DFT results

| formula | system | method | remark | solute segregation energy, referenced to a substitutional site in bulk CuAl2 (negative values favour segregation) [eV] |
|---|---|---|---|---|
| P on the Al site at the (112)[1-10] symmetric tilt grain boundary in θ-CuAl2 | solute swapped for an Al atom 2.3 Å from the plane of the boundary, one per 0.83 nm² of boundary area | r²SCAN | not checked against measurements | -0.03 |